β-Ga2O3 (C2/m, no. 12), silicon dopant on a gallium site next to a beryllium dopant on a gallium site, most stable geometry for each charge state / hybrid DFT (HSE06) (remark: not checked against measurements) / formation energy change ΔE_form of the defect in charge state 0 for a -1.5% hydrostatic change in cell volume -218 meV / formation energy change ΔE_form of the defect in charge state 0 for a +1.5% hydrostatic change in cell volume 207 meV / formation energy at -2% (001) biaxial strain relative to the unstrained crystal, q = 0 -355 meV / formation energy at +2% (001) biaxial strain relative to the unstrained crystal, q = 0 329 meV / ΔE_f (q = 0) at -1% strain under uniaxial stress along [100] -15 meV / ΔE_f (q = 0) at +1% strain under uniaxial stress along [100] 12 meV
corundum (Al2O3), yttrium dopant on an aluminum site next to a gallium dopant on an aluminum site, most stable geometry for each charge state / hybrid DFT (HSE06) (remark: the supercell may bias an open shell's anisotropy; not checked against measurements) / change in defect formation energy at -1.5% volumetric strain under hydrostatic deformation, charge state +1, Fermi level at the VBM 414 meV / change in defect formation energy at +1.5% volumetric strain under hydrostatic deformation, charge state +1, Fermi level at the VBM -407 meV / change in defect formation energy at -2% biaxial strain in the (001) plane for charge state +1, with the Fermi level at the VBM 1088 meV / change in defect formation energy at +2% biaxial strain in the (001) plane for charge state +1, with the Fermi level at the VBM -884 meV / E_form(ε = -1%) − E_form(ε = 0), uniaxial σ ∥ [100], q = +1, E_F = E_V, lowest-energy orientation 167 meV / E_form(ε = +1%) − E_form(ε = 0), uniaxial σ ∥ [100], q = +1, E_F = E_V, lowest-energy orientation -175 meV
Hf1 O4 Zr1 (Pc, no. 7), yttrium dopant on a hafnium site next to a strontium dopant on a hafnium site, ordered alloy, ground-state structure in each charge state / hybrid DFT (HSE06) (remark: the pair may not be bound; not checked against measurements) / change in defect formation energy at -1.5% volumetric strain under hydrostatic deformation, charge state -3, Fermi level at the VBM 493 meV / change in defect formation energy at +1.5% volumetric strain under hydrostatic deformation, charge state -3, Fermi level at the VBM -470 meV / change in defect formation energy at -2% biaxial strain in the (001) plane for charge state -3, with the Fermi level at the VBM 746 meV / change in defect formation energy at +2% biaxial strain in the (001) plane for charge state -3, with the Fermi level at the VBM -708 meV / formation energy relative to the unstrained crystal at -1% strain under [100] uniaxial stress, charge -3, Fermi energy at the valence band edge 39 meV / formation energy relative to the unstrained crystal at +1% strain under [100] uniaxial stress, charge -3, Fermi energy at the valence band edge -44 meV
beta-Si3N4, aluminum dopant on a silicon site next to an aluminum dopant on a silicon site, most stable geometry for each charge state / hybrid DFT (HSE06) (remark: the supercell may bias an open shell's anisotropy; not checked against measurements) / change in defect formation energy at -1.5% volumetric strain under hydrostatic deformation, charge state -1, Fermi level at the VBM 230 meV / change in defect formation energy at +1.5% volumetric strain under hydrostatic deformation, charge state -1, Fermi level at the VBM -230 meV / change in defect formation energy at -2% biaxial strain in the (001) plane for charge state -1, with the Fermi level at the VBM 470 meV / change in defect formation energy at +2% biaxial strain in the (001) plane for charge state -1, with the Fermi level at the VBM -533 meV / E_form(ε = -1%) − E_form(ε = 0), uniaxial σ ∥ [100], q = -1, E_F = E_V, lowest-energy orientation 53 meV / E_form(ε = +1%) − E_form(ε = 0), uniaxial σ ∥ [100], q = -1, E_F = E_V, lowest-energy orientation -103 meV
bixbyite Y2O3, germanium dopant on an yttrium site next to a calcium dopant on an yttrium site, most stable geometry for each charge state / hybrid DFT (HSE06) (remark: the supercell may bias an open shell's anisotropy; not checked against measurements) / change in defect formation energy at -1.5% volumetric strain under hydrostatic deformation, charge state +2, Fermi level at the VBM -36 meV / change in defect formation energy at +1.5% volumetric strain under hydrostatic deformation, charge state +2, Fermi level at the VBM 20 meV / E_f(ε) − E_f(0) for charge state q = +2 with E_F at the VBM, biaxial strain ε = -2% in the (001) plane, most favorable orientation -175 meV / E_f(ε) − E_f(0) for charge state q = +2 with E_F at the VBM, biaxial strain ε = +2% in the (001) plane, most favorable orientation 27 meV / E_form(ε = -1%) − E_form(ε = 0), uniaxial σ ∥ [110], q = +2, E_F = E_V, lowest-energy orientation -31 meV / E_form(ε = +1%) − E_form(ε = 0), uniaxial σ ∥ [110], q = +2, E_F = E_V, lowest-energy orientation 3 meV
diamond cubic Si (Fd-3m), Ga on Si's site next to Sn on Si's site, in its lowest form at each charge / hybrid DFT (HSE06) / formation energy change ΔE_form of the defect in charge state 0 for a -1.5% hydrostatic change in cell volume 138 meV / formation energy change ΔE_form of the defect in charge state 0 for a +1.5% hydrostatic change in cell volume -136 meV / change in defect formation energy at -2% biaxial strain in the (001) plane, most favorable orientation, charge state 0 179 meV / change in defect formation energy at +2% biaxial strain in the (001) plane, most favorable orientation, charge state 0 -268 meV / change in defect formation energy at -1% strain under uniaxial stress along [110] for charge state 0, most favorable orientation 14 meV / change in defect formation energy at +1% strain under uniaxial stress along [110] for charge state 0, most favorable orientation -80 meV
zinc blende ZnS, zinc monovacancy next to a silver dopant on a zinc site, most stable geometry for each charge state / hybrid DFT (HSE06) (remark: the pair may not be bound; not checked against measurements) / change in defect formation energy at -1.5% volumetric strain under hydrostatic deformation, charge state -3, Fermi level at the VBM 0 meV / change in defect formation energy at +1.5% volumetric strain under hydrostatic deformation, charge state -3, Fermi level at the VBM -20 meV / E_f(ε) − E_f(0) for charge state q = -3 with E_F at the VBM, biaxial strain ε = -2% in the (001) plane, most favorable orientation -206 meV / E_f(ε) − E_f(0) for charge state q = -3 with E_F at the VBM, biaxial strain ε = +2% in the (001) plane, most favorable orientation -337 meV / E_form(ε = -1%) − E_form(ε = 0), uniaxial σ ∥ [110], q = -3, E_F = E_V, lowest-energy orientation -132 meV / E_form(ε = +1%) − E_form(ε = 0), uniaxial σ ∥ [110], q = -3, E_F = E_V, lowest-energy orientation -87 meV
cubic BAs, manganese dopant on a boron site, most stable geometry for each charge state / hybrid DFT (HSE06) (remark: not checked against measurements) / change in defect formation energy at -1.5% volumetric strain under hydrostatic deformation, charge state -1, Fermi level at the VBM 248 meV / change in defect formation energy at +1.5% volumetric strain under hydrostatic deformation, charge state -1, Fermi level at the VBM -244 meV / E_f(ε) − E_f(0) for charge state q = -1 with E_F at the VBM, biaxial strain ε = -2% in the (001) plane, most favorable orientation 374 meV / E_f(ε) − E_f(0) for charge state q = -1 with E_F at the VBM, biaxial strain ε = +2% in the (001) plane, most favorable orientation -704 meV / E_form(ε = -1%) − E_form(ε = 0), uniaxial σ ∥ [110], q = -1, E_F = E_V, lowest-energy orientation 48 meV / E_form(ε = +1%) − E_form(ε = 0), uniaxial σ ∥ [110], q = -1, E_F = E_V, lowest-energy orientation -174 meV
cubic Ca1 F2 (Fm-3m, no. 225), sodium dopant on a calcium site next to a lanthanum dopant on a calcium site, most stable geometry for each charge state / hybrid DFT (HSE06) (remark: the supercell may bias an open shell's anisotropy; not checked against measurements) / change in defect formation energy at -1.5% volumetric strain under hydrostatic deformation, charge state -1, Fermi level at the VBM 128 meV / change in defect formation energy at +1.5% volumetric strain under hydrostatic deformation, charge state -1, Fermi level at the VBM -128 meV / E_f(ε) − E_f(0) for charge state q = -1 with E_F at the VBM, biaxial strain ε = -2% in the (001) plane, most favorable orientation 149 meV / E_f(ε) − E_f(0) for charge state q = -1 with E_F at the VBM, biaxial strain ε = +2% in the (001) plane, most favorable orientation -417 meV / E_form(ε = -1%) − E_form(ε = 0), uniaxial σ ∥ [110], q = -1, E_F = E_V, lowest-energy orientation 18 meV / E_form(ε = +1%) − E_form(ε = 0), uniaxial σ ∥ [110], q = -1, E_F = E_V, lowest-energy orientation -59 meV
alpha-quartz SiO2 (P3221), Ge on Si's site next to N on O's site, in its lowest form at each charge / hybrid DFT (HSE06) (remark: not checked against measurements) / change in defect formation energy at -1.5% volumetric strain under hydrostatic deformation, charge state -1, Fermi level at the VBM 21 meV / change in defect formation energy at +1.5% volumetric strain under hydrostatic deformation, charge state -1, Fermi level at the VBM -21 meV / change in defect formation energy at -2% biaxial strain in the (001) plane for charge state -1, with the Fermi level at the VBM 60 meV / change in defect formation energy at +2% biaxial strain in the (001) plane for charge state -1, with the Fermi level at the VBM -63 meV / E_form(ε = -1%) − E_form(ε = 0), uniaxial σ ∥ [100], q = -1, E_F = E_V, lowest-energy orientation 8 meV / E_form(ε = +1%) − E_form(ε = 0), uniaxial σ ∥ [100], q = -1, E_F = E_V, lowest-energy orientation -34 meV
wurtzite AlN (P63mc), Ga on Al's site next to Hf on Al's site, in its lowest form at each charge / hybrid DFT (HSE06) (remark: not checked against measurements) / change in defect formation energy at -1.5% volumetric strain under hydrostatic deformation, charge state -1, Fermi level at the VBM 327 meV / change in defect formation energy at +1.5% volumetric strain under hydrostatic deformation, charge state -1, Fermi level at the VBM -322 meV / change in defect formation energy at -2% biaxial strain in the (001) plane for charge state -1, with the Fermi level at the VBM 770 meV / change in defect formation energy at +2% biaxial strain in the (001) plane for charge state -1, with the Fermi level at the VBM -826 meV / E_form(ε = -1%) − E_form(ε = 0), uniaxial σ ∥ [100], q = -1, E_F = E_V, lowest-energy orientation 133 meV / E_form(ε = +1%) − E_form(ε = 0), uniaxial σ ∥ [100], q = -1, E_F = E_V, lowest-energy orientation -163 meV
monoclinic ZrO2 (P2_1/c, no. 14), niobium dopant on a zirconium site next to a chlorine dopant on an oxygen site, most stable geometry for each charge state / hybrid DFT (HSE06) (remark: the supercell may bias an open shell's anisotropy; not checked against measurements) / change in defect formation energy at -1.5% volumetric strain under hydrostatic deformation, charge state -1, Fermi level at the VBM 96 meV / change in defect formation energy at +1.5% volumetric strain under hydrostatic deformation, charge state -1, Fermi level at the VBM -106 meV / change in defect formation energy at -2% biaxial strain in the (001) plane for charge state -1, with the Fermi level at the VBM 556 meV / change in defect formation energy at +2% biaxial strain in the (001) plane for charge state -1, with the Fermi level at the VBM -459 meV / formation energy relative to the unstrained crystal at -1% strain under [100] uniaxial stress, charge -1, Fermi energy at the valence band edge 54 meV / formation energy relative to the unstrained crystal at +1% strain under [100] uniaxial stress, charge -1, Fermi energy at the valence band edge -61 meV
ZB InP, nitrogen dopant on a phosphorus site next to a beryllium dopant on an indium site, most stable geometry for each charge state / hybrid DFT (HSE06) / change in defect formation energy at -1.5% volumetric strain under hydrostatic deformation, charge state +2, Fermi level at the VBM 100 meV / change in defect formation energy at +1.5% volumetric strain under hydrostatic deformation, charge state +2, Fermi level at the VBM -112 meV / E_f(ε) − E_f(0) for charge state q = +2 with E_F at the VBM, biaxial strain ε = +2% in the (001) plane, most favorable orientation 23 meV / E_form(ε = -1%) − E_form(ε = 0), uniaxial σ ∥ [110], q = +2, E_F = E_V, lowest-energy orientation 76 meV / E_form(ε = +1%) − E_form(ε = 0), uniaxial σ ∥ [110], q = +2, E_F = E_V, lowest-energy orientation -3 meV
BN (F-43m), S on N's site next to S on N's site, in its lowest form at each charge / hybrid DFT (HSE06) (remark: not checked against measurements) / formation energy change ΔE_form of the defect in charge state 0 for a -1.5% hydrostatic change in cell volume 813 meV / formation energy change ΔE_form of the defect in charge state 0 for a +1.5% hydrostatic change in cell volume -799 meV / change in defect formation energy at -2% biaxial strain in the (001) plane, most favorable orientation, charge state 0 1626 meV / change in defect formation energy at +2% biaxial strain in the (001) plane, most favorable orientation, charge state 0 -1741 meV / change in defect formation energy at -1% strain under uniaxial stress along [110] for charge state 0, most favorable orientation 363 meV / change in defect formation energy at +1% strain under uniaxial stress along [110] for charge state 0, most favorable orientation -464 meV
baddeleyite-type HfO2, interstitial hydrogen atom next to a niobium dopant on a hafnium site, most stable geometry for each charge state / hybrid DFT (HSE06) (remark: not checked against measurements) / formation energy change ΔE_form of the defect in charge state 0 for a -1.5% hydrostatic change in cell volume -36 meV / formation energy change ΔE_form of the defect in charge state 0 for a +1.5% hydrostatic change in cell volume 41 meV / formation energy at -2% (001) biaxial strain relative to the unstrained crystal, q = 0 68 meV / formation energy at +2% (001) biaxial strain relative to the unstrained crystal, q = 0 -48 meV / ΔE_f (q = 0) at -1% strain under uniaxial stress along [100] -7 meV / ΔE_f (q = 0) at +1% strain under uniaxial stress along [100] 6 meV
zinc blende AlAs, aluminum monovacancy next to a tellurium dopant on an arsenic site, most stable geometry for each charge state / hybrid DFT (HSE06) (remark: not checked against measurements) / change in defect formation energy at -1.5% volumetric strain under hydrostatic deformation, charge state -1, Fermi level at the VBM -15 meV / change in defect formation energy at +1.5% volumetric strain under hydrostatic deformation, charge state -1, Fermi level at the VBM -2 meV / E_f(ε) − E_f(0) for charge state q = -1 with E_F at the VBM, biaxial strain ε = +2% in the (001) plane, most favorable orientation -174 meV / E_form(ε = -1%) − E_form(ε = 0), uniaxial σ ∥ [110], q = -1, E_F = E_V, lowest-energy orientation -87 meV / E_form(ε = +1%) − E_form(ε = 0), uniaxial σ ∥ [110], q = -1, E_F = E_V, lowest-energy orientation -57 meV
sphalerite ZnTe, tellurium monovacancy, most stable geometry for each charge state / hybrid DFT (HSE06) (remark: not checked against measurements) / formation energy change ΔE_form of the defect in charge state 0 for a -1.5% hydrostatic change in cell volume -68 meV / formation energy change ΔE_form of the defect in charge state 0 for a +1.5% hydrostatic change in cell volume 46 meV / change in defect formation energy at -2% biaxial strain in the (001) plane, most favorable orientation, charge state 0 -190 meV / change in defect formation energy at +2% biaxial strain in the (001) plane, most favorable orientation, charge state 0 3 meV / change in defect formation energy at -1% strain under uniaxial stress along [110] for charge state 0, most favorable orientation -79 meV / change in defect formation energy at +1% strain under uniaxial stress along [110] for charge state 0, most favorable orientation -6 meV
ZrSiO4 (I41/amd), P on Si's site next to a vacancy of Si, in its lowest form at each charge / hybrid DFT (HSE06) (remark: not checked against measurements) / change in defect formation energy at -1.5% volumetric strain under hydrostatic deformation, charge state -3, Fermi level at the VBM 222 meV / change in defect formation energy at +1.5% volumetric strain under hydrostatic deformation, charge state -3, Fermi level at the VBM -257 meV / change in defect formation energy at -2% biaxial strain in the (001) plane for charge state -3, with the Fermi level at the VBM 273 meV / change in defect formation energy at +2% biaxial strain in the (001) plane for charge state -3, with the Fermi level at the VBM -428 meV / E_form(ε = -1%) − E_form(ε = 0), uniaxial σ ∥ [100], q = -3, E_F = E_V, lowest-energy orientation 71 meV / E_form(ε = +1%) − E_form(ε = 0), uniaxial σ ∥ [100], q = -3, E_F = E_V, lowest-energy orientation -94 meV
cubic C (Fd-3m, no. 227), substitutional sulfur dopant next to a substitutional aluminum dopant, most stable geometry for each charge state / hybrid DFT (HSE06) / change in defect formation energy at -1.5% volumetric strain under hydrostatic deformation, charge state +1, Fermi level at the VBM 731 meV / change in defect formation energy at +1.5% volumetric strain under hydrostatic deformation, charge state +1, Fermi level at the VBM -718 meV / E_f(ε) − E_f(0) for charge state q = +1 with E_F at the VBM, biaxial strain ε = -2% in the (001) plane, most favorable orientation 1853 meV / E_f(ε) − E_f(0) for charge state q = +1 with E_F at the VBM, biaxial strain ε = +2% in the (001) plane, most favorable orientation -1438 meV / E_form(ε = -1%) − E_form(ε = 0), uniaxial σ ∥ [110], q = +1, E_F = E_V, lowest-energy orientation 399 meV / E_form(ε = +1%) − E_form(ε = 0), uniaxial σ ∥ [110], q = +1, E_F = E_V, lowest-energy orientation -429 meV
diamond-cubic Ge (Fd-3m), Pd on Ge's site, in its lowest form at each charge / hybrid DFT (HSE06) (remark: the spin is unsure) / change in defect formation energy at -1.5% volumetric strain under hydrostatic deformation, charge state -1, Fermi level at the VBM -6 meV / change in defect formation energy at +1.5% volumetric strain under hydrostatic deformation, charge state -1, Fermi level at the VBM 3 meV / E_f(ε) − E_f(0) for charge state q = -1 with E_F at the VBM, biaxial strain ε = -2% in the (001) plane, most favorable orientation -331 meV / E_f(ε) − E_f(0) for charge state q = -1 with E_F at the VBM, biaxial strain ε = +2% in the (001) plane, most favorable orientation -384 meV / E_form(ε = -1%) − E_form(ε = 0), uniaxial σ ∥ [110], q = -1, E_F = E_V, lowest-energy orientation -122 meV / E_form(ε = +1%) − E_form(ε = 0), uniaxial σ ∥ [110], q = -1, E_F = E_V, lowest-energy orientation -140 meV
cassiterite (SnO2), antimony dopant on a tin site next to a gallium dopant on a tin site, most stable geometry for each charge state / hybrid DFT (HSE06) (remark: the pair may not be bound; the supercell may bias an open shell's anisotropy; a charge isn't stable at this strain; not checked against measurements) / change in defect formation energy at -1.5% volumetric strain under hydrostatic deformation, charge state +2, Fermi level at the VBM -84 meV / change in defect formation energy at -2% biaxial strain in the (001) plane for charge state +2, with the Fermi level at the VBM -132 meV
zircon-type HfSiO4, oxygen monovacancy next to a nitrogen dopant on an oxygen site, most stable geometry for each charge state / hybrid DFT (HSE06) (remark: not checked against measurements) / change in defect formation energy at -1.5% volumetric strain under hydrostatic deformation, charge state +1, Fermi level at the VBM 50 meV / change in defect formation energy at +1.5% volumetric strain under hydrostatic deformation, charge state +1, Fermi level at the VBM -63 meV / change in defect formation energy at -2% biaxial strain in the (001) plane for charge state +1, with the Fermi level at the VBM 71 meV / change in defect formation energy at +2% biaxial strain in the (001) plane for charge state +1, with the Fermi level at the VBM -138 meV / E_form(ε = -1%) − E_form(ε = 0), uniaxial σ ∥ [100], q = +1, E_F = E_V, lowest-energy orientation -38 meV / E_form(ε = +1%) − E_form(ε = 0), uniaxial σ ∥ [100], q = +1, E_F = E_V, lowest-energy orientation -101 meV
wurtzite GaN (P63mc), Ca on Ga's site next to interstitial Ga, in its lowest form at each charge / hybrid DFT (HSE06) (remark: not checked against measurements) / change in defect formation energy at -1.5% volumetric strain under hydrostatic deformation, charge state +2, Fermi level at the VBM 396 meV / change in defect formation energy at +1.5% volumetric strain under hydrostatic deformation, charge state +2, Fermi level at the VBM -385 meV / change in defect formation energy at -2% biaxial strain in the (001) plane for charge state +2, with the Fermi level at the VBM 841 meV / change in defect formation energy at +2% biaxial strain in the (001) plane for charge state +2, with the Fermi level at the VBM -547 meV / E_form(ε = -1%) − E_form(ε = 0), uniaxial σ ∥ [100], q = +2, E_F = E_V, lowest-energy orientation 213 meV / E_form(ε = +1%) − E_form(ε = 0), uniaxial σ ∥ [100], q = +2, E_F = E_V, lowest-energy orientation -70 meV
α-quartz GeO2 (P3121), P on Ge's site next to Y on Ge's site, in its lowest form at each charge / hybrid DFT (HSE06) (remark: not checked against measurements) / formation energy change ΔE_form of the defect in charge state 0 for a -1.5% hydrostatic change in cell volume 63 meV / formation energy change ΔE_form of the defect in charge state 0 for a +1.5% hydrostatic change in cell volume -66 meV / formation energy at -2% (001) biaxial strain relative to the unstrained crystal, q = 0 128 meV / formation energy at +2% (001) biaxial strain relative to the unstrained crystal, q = 0 -152 meV / change in defect formation energy at -1% strain under uniaxial stress along [100] for charge state 0, most favorable orientation -40 meV / change in defect formation energy at +1% strain under uniaxial stress along [100] for charge state 0, most favorable orientation -67 meV